Computed values

| formula | space group | case | method | valence band maximum below the vacuum level [eV] |
|---|---|---|---|---|
| SrH2PbO2Br2 | Cm | (010) surface, 10.1 Å film | hybrid DFT (HSE06) | 6.2 |